r2SCAN gives MnCuAu in I4mm a closest Mn–Cu contact distance of 2.64 Å and a closest Cu–Au contact distance of 2.70 Å.
r2SCAN+rVV10 gives UBi in R-3m a closest U–Bi contact distance of 3.21 Å.
r2SCAN gives Sc12Ni5Bi in Immm a minimum Ni–Ni interatomic distance of 2.39 Å, a closest Sc–Ni contact distance of 2.43 Å and a closest Sc–Bi contact distance of 3.14 Å.
r2SCAN predicts that NiPtZn6 in Fmmm has a minimum Zn–Zn interatomic distance of 2.57 Å, a closest Ni–Zn contact distance of 2.61 Å and a closest Pt–Zn contact distance of 2.63 Å.